BiNbZr3, (001) thin film, about 11 Å thick (on the ordered crystal's own axes) by WC → density of states within about 0.2 eV of the Fermi level 1.299 states/eV per atom
GaMnSi [I4/mmm] by DFT (LDA) → density of states within about 0.2 eV of the Fermi level 0.634 states/eV per atom